* Mn2VCo6Ge3 (Immm): rev-vdW-DF2 (remark: doubtful: it includes the strain energy of another functional's geometry) energy of formation -0.24 eV per atom
* Sc$_{2}$PdCu (P4/mmm), V$_\text{Sc}^{0}$ defect, 32-site supercell, all Δμ = 0 relative to the elemental phases: DFT-r2SCAN defect formation energy 2.35 eV
* RhPt$_{4}$ (I4/m): SevenNet-l3i5 (machine-learned potential) lowest optical phonon at the zone centre (negative if imaginary) 81.12 cm⁻¹
* LaVN$_{2}$ (P3$_{1}$), P$_\text{N}$ defect, 1 of 18 replaced: r2SCAN+rVV10 substitution energy 1.92 eV
* HfTi3Cr2Si4 (Amm2): DFT-r2SCAN density of states within about 0.4 eV of the Fermi level 0.507 states/eV per atom, highest zone-centre vibration of the computed cell 502.5 cm⁻¹
* Ti$_{2}$TaVN$_{2}$ (P4mm): SevenNet-0 (machine-learned potential) (remark: doubtful: the cell and its end members may not have kept one structure) energy of mixing from TiVN and TiTaN in the P4/nmm structure 33.31 meV/atom
* Ni$_{7}$Au$_{2}$ (P-31m), V$_\text{Au}^{0}$ defect, in the gold-rich limit, using a cell of 27 atoms: PET-OMat-S (machine-learned potential) defect formation energy 0.41 eV
* Hf$_{2}$TaS$_{3}$Te$_{3}$, Sb$_\text{Te}$ defect (site 2 of 3) in a sheet, 1 of 9 replaced: DFT-HSE06 density of states within about 0.4 eV of the Fermi level 0.295 states/eV per atom